Relaxed structures from a DFT study of interstitial In near the interface of amorphous HfO2 on amorphous InGaZn4O7

They can include metastable forms and reference structures, such as a clean host or a free molecule. Learned potentials proposed many of the starting structures, and made any amorphous part.

A periodic cell (Ga11Hf40In12O157Zn44, charge +2, net moment 1 μB), relaxed in r2SCAN:
264
Lattice="11 0 0 0 11 0 0 0 26.5684" pbc="T T T"
O 4.42 8.594 0.209
O 10.995 7.094 0.53
O 3.012 6.464 0.664
O 9.765 9.471 0.833
In 1.462 2.509 0.862
O 6.777 8.951 0.976
Zn 0.204 10.762 1.046
Zn 7.355 7.097 1.072
O 6.215 5.523 1.264
Zn 5.931 1.792 1.462
O 1.352 4.474 1.493
Zn 2.889 8.323 1.504
O 1.895 9.926 1.486
O 5.207 10.98 1.54
In 8.032 10.475 1.576
O 10.869 1.538 2.022
Zn 4.468 5.96 1.977
Zn 3.35 0.046 2.135
Zn 10.193 7.898 2.152
O 7.817 1.411 2.258
O 2.629 1.826 2.479
O 5.386 3.246 2.574
O 8.915 4.082 2.634
Zn 5.55 9.126 2.568
Zn 6.938 4.338 2.656
O 8.447 7.223 2.744
Ga 9.307 2.318 2.769
O 4.275 7.749 2.904
Zn 1.487 5.151 3.247
O 3.471 5.376 3.609
O 0.124 6.499 3.612
O 7.08 9.956 3.614
Zn 0.988 1.776 3.72
In 3.73 3.183 3.744
O 10.233 9.157 3.914
O 4.032 10.538 3.989
In 9.068 5.663 4.064
Zn 5.814 0.222 4.41
O 1.706 3.474 4.45
Zn 8.204 8.603 4.383
O 9.915 1.813 4.52
O 7.116 4.825 4.595
Ga 3.626 7.001 4.607
O 2.205 8.338 4.579
Ga 0.411 7.946 4.727
Zn 10.073 10.884 4.791
O 5.045 2.019 5.023
O 1.264 0.264 5.101
Ga 2.754 10.027 5.136
Zn 6.385 3.319 5.447
O 8.251 7.139 5.624
O 5.046 7.37 5.735
O 10.05 4.913 5.813
Zn 1.045 4.632 5.918
Zn 6.5 6.102 6.011
Zn 9.534 3.033 6.078
O 2.392 6.055 6.192
O 8.927 10.327 6.271
O 0.128 7.863 6.538
O 6.021 10.861 6.462
Ga 1.141 1.321 6.645
Zn 5.378 8.986 6.72
Zn 4.658 1.337 6.773
O 7.763 2.392 6.795
O 5.28 4.48 6.791
O 0.4 2.955 6.944
O 3.348 9.531 6.857
Ga 7.71 0.493 6.962
In 9.448 6.497 7.242
O 2.827 1.165 7.397
Zn 2.032 7.659 7.407
Zn 10.358 9.446 7.448
Zn 3.649 5.248 7.458
O 0.082 0.256 7.725
O 7.57 5.495 7.988
In 6.426 3.7 8.393
O 6.347 8.419 8.402
Ga 2.73 10.504 8.43
O 5.121 2.047 8.554
Zn 0.474 3.812 8.739
O 10.584 5.505 8.717
O 9.506 8.15 8.737
O 1.543 9.092 8.733
O 2.446 4.166 8.843
O 3.407 6.942 8.79
O 7.694 0.332 8.883
Zn 3.171 2.381 9.189
Zn 4.552 8.383 9.44
Zn 5.787 0.523 9.526
Ga 0.221 0.76 9.489
In 6.631 6.526 9.529
In 8.001 9.298 9.523
O 4.21 10.282 9.63
O 2.012 0.723 9.832
O 10.441 2.399 9.787
Zn 8.556 1.801 9.896
O 5.16 4.982 9.888
Ga 10.063 6.106 10.339
In 3.002 5.618 10.372
O 10.258 10.478 10.391
O 7.152 3.147 10.529
In 0.668 8.963 10.562
O 8.268 6.432 10.927
O 5.809 7.883 10.893
O 3.674 2.311 11.13
O 0.35 7.081 11.22
Zn 5.106 3.64 11.265
O 5.951 0.569 11.477
O 10.144 4.62 11.538
In 3.602 0.169 11.581
O 8.044 9.331 11.582
Zn 8.204 4.625 11.677
Zn 10.391 2.745 11.83
O 8.778 1.453 11.925
O 2 4.681 11.962
O 1.847 9.931 12.054
Ga 7.012 2.005 12.227
O 3.604 6.739 12.184
Zn 9.41 10.635 12.17
Zn 2.255 2.779 12.379
Ga 5.186 7.568 12.558
Zn 8.24 7.697 12.699
Zn 6.463 10.099 12.656
Zn 0.443 5.74 12.817
Zn 2.658 8.391 12.838
O 0.6 1.967 13.075
O 4.874 3.966 13.142
O 4.591 9.3 13.061
O 7.61 3.694 13.188
Zn 3.217 5.158 13.507
O 3.411 0.773 13.589
O 9.523 6.756 13.775
O 10.209 10.005 13.792
O 6.337 1.567 13.918
O 6.259 6.84 13.868
O 1.483 7.376 13.898
Zn 1.151 10.998 13.859
O 7.458 9.188 14.078
Zn 10.791 8.193 14.182
Zn 6.19 4.902 14.252
O 2.65 3.224 14.397
O 0.054 4.721 14.431
Hf 4.487 2.255 14.589
In 7.93 2.632 14.953
Zn 3.956 10.229 14.956
Hf 0.736 2.901 15.062
O 2.046 9.641 15.237
O 3.149 5.882 15.281
Hf 8.825 9.991 15.448
O 0.855 0.968 15.616
Hf 9.621 5.626 15.601
O 7.603 4.958 15.719
Hf 6.573 7.965 15.671
O 8.85 0.901 15.777
O 4.958 3.911 15.853
Hf 2.21 7.585 15.893
O 4.657 0.817 16.026
O 9.723 3.336 16.008
O 4.535 8.539 15.977
O 8.57 7.701 16.128
O 0.306 6.99 16.181
O 10.459 9.463 16.447
O 6.954 9.888 16.498
O 6.961 2.356 16.795
O 1.624 3.52 16.818
Hf 3.33 4.651 16.889
O 5.83 6.708 17.11
Hf 1.21 10.56 17.099
Hf 6.069 0.524 17.442
Hf 9.003 2.136 17.629
Hf 6.578 4.759 17.571
O 2.424 8.884 17.64
O 9.628 5.798 17.684
O 3.055 6.473 17.716
Hf 10.202 7.816 17.762
Hf 4.37 8.063 18.023
O 2.273 0.92 18.089
O 10.591 0.886 18.112
O 4.801 4.302 18.378
O 4.944 10.07 18.489
Hf 1.103 2.421 18.588
O 7.89 0.638 18.661
O 8.634 8.71 18.75
O 10.26 3.325 18.779
O 7.782 3.476 18.772
O 0.125 9.498 18.78
O 7.392 5.955 19.087
O 5.368 1.643 19.168
O 2.349 3.998 19.229
O 0.539 7.044 19.324
Hf 9.127 4.938 19.546
Hf 9.492 10.56 19.61
O 5.521 7.707 19.734
Hf 4.229 3.303 20.088
Hf 7.612 7.756 20.223
Hf 1.745 5.679 20.306
Hf 4.468 10.954 20.256
Hf 1.197 8.807 20.356
O 2.521 10.329 20.392
Hf 7.258 2.024 20.539
O 0.945 2.04 20.56
O 2.813 7.517 20.613
O 9.178 1.311 20.713
O 10.901 4.799 20.82
O 9.008 6.542 20.97
O 6.326 0.292 21.145
O 3.542 1.613 21.09
O 5.916 3.511 21.061
O 8.629 9.481 21.115
O 0.039 10.417 21.128
O 8.504 3.791 21.211
O 3.639 5.042 21.188
Hf 10.334 2.789 21.571
Hf 4.717 7.415 21.61
O 4.633 9.524 21.788
Hf 1.775 0.653 21.859
O 0.102 8.002 22.04
O 6.724 8.153 22.125
O 1.468 5.923 22.37
O 5.888 5.931 22.535
Hf 10.184 5.985 22.597
O 7.385 2.146 22.714
Hf 9.884 9.761 22.791
Hf 6.348 10.141 22.823
O 0.011 1.279 22.874
Hf 6.778 4.094 22.9
O 1.899 3.317 22.989
O 1.872 9.721 22.981
Hf 3.145 4.734 23.185
O 10.405 3.955 23.261
O 3.65 7.236 23.336
O 8.332 5.48 23.499
Hf 1.636 7.723 23.47
O 8.24 10.717 23.516
O 9.003 8.064 23.632
O 4.769 3.523 23.654
O 2.452 1.016 23.798
Hf 7.125 7.111 24.017
O 5.671 0.498 24.22
Hf 0.667 2.485 24.477
O 0.061 6.692 24.504
O 5.956 8.819 24.531
Hf 7.798 1.428 24.645
O 10.869 9.615 24.645
Hf 4.126 1.943 24.872
O 7.347 3.549 24.928
O 2.56 5.68 24.892
O 9.617 1.991 24.979
Zn 9.257 4.043 24.977
Hf 1.932 10.435 25.014
O 5.666 6.08 25.182
O 2.25 8.418 25.281
Hf 4.004 7.169 25.487
O 2.495 2.913 25.641
Hf 9.924 8.079 25.629
O 3.697 0.062 25.824
O 0.064 4.035 25.808
O 8.189 7.132 25.86
O 0.871 0.87 26.035
Hf 5.554 10.157 26.142
Zn 6.028 4.389 26.19
O 7.327 0.282 26.266
O 5.295 2.563 26.337
Hf 1.179 5.629 26.423

A periodic cell (Ga11Hf40In12O157Zn44, charge +2, net moment 1 μB), relaxed in r2SCAN:
264
Lattice="11 0 0 0 11 0 0 0 26.5684" pbc="T T T"
O 4.402 8.583 0.214
O 10.98 7.081 0.52
O 2.999 6.454 0.669
O 9.759 9.462 0.822
In 1.459 2.489 0.866
O 6.762 8.942 0.978
Zn 7.345 7.09 1.071
Zn 0.206 10.744 1.054
O 6.21 5.513 1.264
Zn 5.926 1.784 1.461
O 1.34 4.457 1.493
Zn 2.885 8.309 1.526
O 1.883 9.907 1.532
O 5.197 10.974 1.535
In 8.025 10.464 1.567
O 10.869 1.524 2.024
Zn 4.465 5.956 1.982
Zn 3.346 0.035 2.144
Zn 10.195 7.893 2.145
O 7.817 1.403 2.245
O 2.628 1.816 2.484
O 5.386 3.239 2.571
O 8.914 4.072 2.629
Zn 5.544 9.121 2.581
Zn 6.936 4.332 2.663
O 8.449 7.216 2.733
Ga 9.306 2.307 2.765
O 4.277 7.736 2.92
Zn 1.491 5.142 3.244
O 3.473 5.364 3.612
O 0.135 6.503 3.595
O 7.084 9.954 3.611
Zn 0.987 1.77 3.725
In 3.734 3.175 3.749
O 10.241 9.157 3.901
O 4.048 10.528 3.99
In 9.077 5.658 4.054
Zn 5.826 0.222 4.418
O 1.711 3.469 4.448
Zn 8.207 8.597 4.369
O 9.918 1.803 4.517
O 7.127 4.82 4.599
Ga 3.641 6.973 4.637
O 2.219 8.322 4.604
Ga 0.418 7.947 4.714
Zn 10.075 10.875 4.794
O 5.055 2.015 5.024
O 1.273 0.251 5.107
Ga 2.768 10.018 5.135
Zn 6.386 3.324 5.462
O 8.275 7.139 5.607
O 5.075 7.369 5.743
O 10.082 4.913 5.792
Zn 1.086 4.638 5.925
Zn 6.522 6.092 6.031
Zn 9.548 3.04 6.067
O 2.447 6.042 6.222
O 8.943 10.313 6.282
O 0.141 7.858 6.527
O 6.038 10.866 6.467
Ga 1.148 1.312 6.647
Zn 5.404 8.988 6.721
Zn 4.671 1.349 6.78
O 7.784 2.391 6.798
O 5.278 4.468 6.797
O 0.421 2.956 6.929
O 3.374 9.528 6.857
Ga 7.732 0.493 6.963
In 9.471 6.495 7.22
O 2.834 1.17 7.399
Zn 2.064 7.684 7.373
Zn 10.403 9.447 7.455
Zn 3.69 5.265 7.575
O 0.059 0.287 7.732
O 7.595 5.512 7.94
In 6.443 3.703 8.403
O 6.365 8.424 8.41
Ga 2.759 10.511 8.425
O 5.119 2.047 8.561
Zn 0.465 3.77 8.725
O 10.577 5.461 8.686
O 1.522 9.132 8.687
O 3.364 6.961 8.832
O 9.56 8.141 8.765
O 7.708 0.327 8.885
O 2.413 4.204 8.914
Zn 3.181 2.417 9.205
Zn 5.796 0.518 9.517
Ga 0.243 0.755 9.501
In 6.673 6.53 9.511
Zn 4.57 8.359 9.465
In 8.034 9.297 9.514
O 4.221 10.265 9.633
O 2.036 0.73 9.833
O 10.46 2.39 9.813
O 5.251 4.977 9.782
Zn 8.578 1.788 9.899
Ga 10.096 6.087 10.307
In 2.583 5.798 10.406
O 10.27 10.474 10.404
O 7.216 3.146 10.498
In 0.674 8.954 10.53
O 8.326 6.457 10.907
O 5.839 7.866 10.902
O 0.618 6.951 10.997
O 3.664 2.341 11.145
Zn 4.966 3.805 11.231
O 5.94 0.578 11.466
O 10.152 4.638 11.546
In 3.595 0.185 11.564
Zn 8.203 4.629 11.638
O 8.05 9.344 11.575
Zn 10.38 2.754 11.845
O 8.766 1.467 11.948
O 1.942 4.666 12.043
O 1.827 9.934 12.034
Ga 6.981 2.045 12.183
O 3.562 6.757 12.153
Zn 9.403 10.654 12.176
Zn 2.251 2.767 12.408
Ga 5.157 7.559 12.539
Zn 6.455 10.098 12.63
Zn 8.245 7.716 12.696
Zn 0.388 5.748 12.87
Zn 2.642 8.417 12.852
O 0.586 1.97 13.093
O 4.84 3.99 13.128
O 4.576 9.3 13.051
O 7.591 3.727 13.169
Zn 3.205 5.179 13.493
O 3.392 0.785 13.573
O 9.562 6.768 13.732
O 10.191 10.016 13.8
Zn 1.122 0.004 13.853
O 6.319 1.598 13.886
O 6.228 6.84 13.859
O 1.451 7.379 13.877
O 7.439 9.185 14.066
Zn 6.181 4.903 14.228
Zn 10.782 8.221 14.273
O 2.641 3.221 14.452
O 0.022 4.713 14.47
Hf 4.478 2.256 14.582
In 7.914 2.632 14.929
Zn 3.941 10.229 14.94
Hf 0.717 2.897 15.079
O 2.026 9.64 15.22
O 3.138 5.89 15.261
Hf 8.794 9.99 15.443
O 0.829 0.962 15.623
Hf 9.587 5.627 15.611
O 7.584 4.957 15.711
Hf 6.546 7.952 15.658
O 8.816 0.896 15.77
O 4.96 3.92 15.842
Hf 2.206 7.588 15.882
O 4.645 0.81 16.008
O 9.689 3.324 16.014
O 4.508 8.53 15.964
O 8.554 7.675 16.094
O 0.292 7.004 16.17
O 10.434 9.454 16.439
O 6.929 9.872 16.492
O 6.936 2.354 16.781
O 1.591 3.528 16.838
Hf 3.308 4.643 16.855
O 5.807 6.7 17.098
Hf 1.189 10.558 17.099
Hf 6.049 0.516 17.437
Hf 8.974 2.128 17.622
Hf 6.544 4.734 17.553
O 2.406 8.878 17.626
O 9.626 5.79 17.681
O 3.035 6.464 17.691
Hf 10.197 7.806 17.766
Hf 4.351 8.051 18.015
O 2.25 0.918 18.086
O 10.565 0.876 18.108
O 4.762 4.288 18.362
O 4.922 10.06 18.48
Hf 1.075 2.416 18.592
O 7.863 0.624 18.651
O 8.617 8.695 18.734
O 10.229 3.313 18.782
O 7.749 3.464 18.765
O 0.109 9.492 18.776
O 7.371 5.944 19.066
O 5.345 1.634 19.16
O 2.316 3.984 19.254
O 0.522 7.039 19.32
Hf 9.094 4.925 19.543
Hf 9.471 10.552 19.603
O 5.497 7.693 19.727
Hf 4.202 3.297 20.082
Hf 7.588 7.745 20.211
Hf 4.444 10.944 20.248
Hf 1.718 5.668 20.313
Hf 1.177 8.8 20.358
O 2.497 10.323 20.382
Hf 7.23 2.013 20.536
O 0.914 2.029 20.561
O 2.79 7.508 20.608
O 9.151 1.299 20.708
O 10.871 4.793 20.819
O 8.977 6.53 20.963
O 6.299 0.282 21.142
O 3.518 1.605 21.081
O 5.889 3.5 21.058
O 8.605 9.465 21.1
O 0.013 10.408 21.125
O 8.476 3.78 21.205
O 3.623 5.042 21.187
Hf 10.305 2.779 21.57
Hf 4.693 7.399 21.605
O 4.608 9.512 21.779
Hf 1.752 0.644 21.854
O 0.08 7.988 22.033
O 6.7 8.141 22.117
O 1.446 5.912 22.372
O 5.865 5.919 22.534
Hf 10.157 5.976 22.596
O 7.365 2.135 22.709
Hf 9.856 9.744 22.782
Hf 6.316 10.128 22.82
O 10.991 1.272 22.872
Hf 6.754 4.081 22.9
O 1.882 3.312 22.993
O 1.854 9.708 22.966
Hf 3.129 4.729 23.187
O 10.381 3.946 23.258
O 3.628 7.221 23.332
O 8.307 5.467 23.497
Hf 1.613 7.713 23.467
O 8.213 10.701 23.506
O 8.982 8.046 23.621
O 4.749 3.512 23.653
O 2.438 1.007 23.788
Hf 7.101 7.1 24.013
O 5.649 0.488 24.218
Hf 0.647 2.477 24.477
O 0.04 6.681 24.497
O 5.929 8.807 24.528
Hf 7.78 1.414 24.64
O 10.852 9.598 24.628
Hf 4.109 1.932 24.873
O 7.327 3.534 24.926
O 2.542 5.67 24.896
O 9.598 1.978 24.976
Zn 9.236 4.031 24.977
Hf 1.914 10.427 24.998
O 5.645 6.069 25.181
O 2.235 8.412 25.274
Hf 3.984 7.161 25.49
O 2.475 2.899 25.641
Hf 9.906 8.068 25.624
O 3.675 0.048 25.822
O 0.044 4.026 25.804
O 8.169 7.126 25.853
O 0.857 0.851 26.033
Hf 5.535 10.145 26.145
Zn 6.013 4.379 26.194
O 7.312 0.267 26.257
O 5.276 2.553 26.337
Hf 1.164 5.613 26.427

A periodic cell (Ga11Hf40In12O157Zn44, charge +1), relaxed in r2SCAN:
264
Lattice="11 0 0 0 11 0 0 0 26.5684" pbc="T T T"
O 4.454 8.648 0.217
O 0.047 7.133 0.526
O 3.063 6.504 0.656
O 9.796 9.513 0.82
In 1.515 2.543 0.854
O 6.822 8.989 0.964
Zn 0.235 10.803 1.018
Zn 7.4 7.129 1.085
O 6.255 5.554 1.272
Zn 5.976 1.833 1.447
O 1.402 4.51 1.483
Zn 2.926 8.365 1.498
O 1.931 9.97 1.467
O 5.242 0.021 1.557
In 8.067 10.516 1.573
O 10.91 1.586 1.963
Zn 4.505 5.995 1.97
Zn 3.383 0.076 2.146
Zn 10.223 7.926 2.144
O 7.867 1.454 2.248
O 2.661 1.86 2.49
O 5.413 3.275 2.568
Zn 5.605 9.155 2.557
Ga 9.363 2.353 2.743
O 8.934 4.112 2.689
Zn 6.957 4.377 2.689
O 8.483 7.268 2.742
O 4.327 7.786 2.905
Zn 1.523 5.17 3.245
O 3.509 5.418 3.614
O 0.151 6.491 3.618
O 7.105 10.006 3.614
Zn 1.033 1.808 3.71
In 3.766 3.223 3.754
O 10.316 9.165 3.874
O 4.027 10.559 4.002
In 9.067 5.723 4.094
Zn 5.803 0.246 4.415
O 10.067 1.816 4.45
Zn 8.264 8.711 4.449
O 1.745 3.514 4.46
O 7.097 4.896 4.62
Ga 3.688 7.041 4.602
O 2.242 8.338 4.578
Ga 0.447 7.935 4.722
Zn 10.158 10.893 4.753
O 5.041 2.05 5.026
O 1.277 0.257 5.115
Ga 2.77 10.031 5.162
Zn 6.442 3.326 5.453
O 8.324 7.195 5.606
O 10.059 4.941 5.84
O 5.063 7.396 5.785
Zn 1.054 4.67 5.923
Zn 9.588 3.039 5.989
Zn 6.541 6.154 6.085
O 2.413 6.062 6.236
O 8.948 10.227 6.155
O 7.865 2.21 6.336
O 0.158 7.849 6.531
O 5.986 10.844 6.454
Ga 1.132 1.335 6.649
Ga 7.731 0.427 6.826
Zn 4.662 1.413 6.785
O 5.296 4.452 6.835
Zn 5.361 8.991 6.82
O 0.421 2.983 6.947
O 3.314 9.484 6.887
In 9.443 6.553 7.286
O 2.813 1.119 7.358
Zn 2.091 7.697 7.41
Zn 10.433 9.467 7.395
Zn 3.674 5.243 7.464
O 10.98 0.331 7.704
O 7.468 5.83 7.935
Ga 2.67 10.521 8.438
In 6.455 3.776 8.454
O 5.05 2.053 8.58
O 6.322 8.564 8.568
Zn 0.474 3.832 8.744
O 1.437 9.142 8.69
O 7.713 0.417 8.751
O 2.441 4.162 8.847
O 10.443 5.447 8.791
O 9.582 8.256 8.757
O 3.405 6.978 8.856
Zn 8.473 2.472 9.196
Zn 3.186 2.387 9.25
Zn 5.782 0.475 9.386
Ga 0.13 0.8 9.487
In 8.103 9.474 9.486
Zn 4.53 8.401 9.584
O 4.122 10.288 9.628
In 6.638 6.613 9.657
O 1.935 0.806 9.8
O 10.334 2.429 9.798
O 5.197 5.001 9.942
In 3.03 5.57 10.384
O 10.194 10.543 10.426
Ga 9.957 5.925 10.467
In 0.468 8.878 10.471
O 8.193 6.324 11.07
O 5.775 7.914 11.091
O 3.706 2.287 11.197
O 7.045 3.183 11.169
O 5.947 0.265 11.344
O 0.204 7.033 11.253
Zn 5.135 3.672 11.411
O 8.142 9.299 11.536
In 3.507 0.127 11.566
O 10.056 4.513 11.671
Zn 10.216 2.618 11.853
O 1.946 4.64 11.921
O 1.768 9.834 11.907
Ga 6.937 1.616 12.088
Zn 8.132 4.571 12.114
O 3.517 6.675 12.162
Zn 9.433 10.636 12.248
Zn 2.161 2.739 12.319
Zn 6.383 9.717 12.464
O 8.72 1.424 12.609
Ga 5.061 7.441 12.714
Zn 8.34 7.701 12.684
Zn 2.541 8.348 12.784
Zn 0.443 5.702 12.858
O 0.538 1.885 13.026
O 4.462 9.206 13.123
O 4.839 4.037 13.264
O 3.272 0.677 13.566
Zn 3.141 5.116 13.56
O 6.21 1.699 13.771
O 9.515 6.739 13.823
O 10.208 9.855 13.803
O 1.528 7.267 13.927
Zn 1.147 10.956 13.859
O 8.047 4.236 13.978
O 7.373 8.997 14.023
O 5.994 6.724 14.075
O 2.553 3.174 14.299
O 0.016 4.677 14.447
Zn 10.851 8.095 14.363
Zn 6.129 4.775 14.525
Hf 4.383 2.218 14.562
In 8.045 2.27 14.706
Hf 0.683 2.86 15.031
Zn 3.928 10.111 14.958
O 1.988 9.568 15.259
O 3.128 5.785 15.378
Hf 8.75 9.819 15.408
Hf 9.393 5.46 15.475
O 0.834 0.931 15.598
O 8.93 0.727 15.787
Hf 6.478 7.783 15.79
O 4.618 0.714 15.948
O 4.765 3.692 15.929
O 9.64 3.275 15.979
O 7.309 5.419 16.026
Hf 2.251 7.527 15.953
O 4.407 8.423 16.073
O 0.31 6.99 16.194
O 8.534 7.757 16.173
O 10.421 9.427 16.441
O 6.867 9.837 16.442
O 7.008 2.147 16.622
O 1.568 3.437 16.797
Hf 3.261 4.565 16.987
Hf 1.151 10.514 17.069
Hf 6.039 0.481 17.364
O 5.705 6.833 17.423
Hf 8.941 2.103 17.554
O 9.54 5.747 17.624
Hf 10.151 7.772 17.702
O 2.329 8.854 17.722
Hf 6.567 4.964 17.827
O 2.952 6.396 17.842
O 2.228 0.859 18.083
O 10.552 0.86 18.102
Hf 4.246 8.074 18.228
O 4.785 4.34 18.441
O 4.894 10.064 18.505
Hf 1.07 2.359 18.565
O 7.861 0.636 18.682
O 7.762 3.476 18.714
O 10.232 3.273 18.781
O 8.614 8.73 18.782
O 0.072 9.471 18.767
O 5.355 1.646 19.156
O 2.363 3.941 19.166
O 7.431 5.986 19.287
O 0.515 7.018 19.321
Hf 9.223 4.938 19.522
Hf 9.481 10.569 19.585
O 5.619 7.827 19.828
Hf 4.239 3.276 20.099
Hf 1.834 5.698 20.174
Hf 7.686 7.814 20.31
Hf 1.213 8.815 20.273
Hf 4.513 10.968 20.27
O 2.954 7.56 20.409
O 2.567 10.311 20.403
Hf 7.284 2.042 20.494
O 0.978 2.033 20.559
O 9.186 1.304 20.733
O 10.985 4.768 20.777
O 5.943 3.528 21.039
O 9.14 6.575 20.958
O 6.368 0.319 21.148
O 3.566 1.602 21.124
O 3.651 5.03 21.143
O 0.089 10.433 21.091
O 8.538 3.811 21.167
O 8.666 9.529 21.166
Hf 10.359 2.774 21.542
Hf 4.777 7.505 21.64
Hf 1.811 0.634 21.852
O 4.677 9.583 21.854
O 0.143 8.071 22.043
O 6.778 8.201 22.191
O 1.533 6.021 22.276
O 5.904 5.977 22.537
Hf 10.29 5.98 22.528
O 7.417 2.199 22.711
Hf 9.95 9.854 22.8
Hf 6.425 10.199 22.843
O 0.04 1.273 22.877
Hf 6.835 4.148 22.855
O 1.941 3.397 23.019
O 1.918 9.771 23.009
O 10.443 3.964 23.22
Hf 3.194 4.808 23.15
O 3.657 7.294 23.322
O 8.395 5.552 23.445
Hf 1.643 7.775 23.481
O 8.3 10.813 23.532
O 4.805 3.58 23.633
O 9.007 8.203 23.702
O 2.484 1.074 23.795
Hf 7.188 7.152 24.049
O 5.716 0.55 24.224
Hf 0.71 2.522 24.462
O 0.083 6.728 24.478
O 5.991 8.867 24.555
Hf 7.825 1.508 24.65
O 10.938 9.653 24.656
Hf 4.165 2.004 24.849
O 7.393 3.641 24.898
Zn 9.307 4.116 24.941
O 2.589 5.742 24.87
O 9.649 2.059 24.979
Hf 1.985 10.484 25.021
O 5.699 6.139 25.194
O 2.288 8.464 25.292
Hf 4.04 7.233 25.478
O 2.544 2.958 25.65
Hf 9.959 8.126 25.623
O 3.745 0.124 25.825
O 0.112 4.09 25.778
O 8.246 7.124 25.88
O 0.909 0.917 26.019
Hf 5.593 10.211 26.141
Zn 6.073 4.444 26.179
O 7.357 0.343 26.273
O 5.36 2.609 26.311
Hf 1.225 5.669 26.413
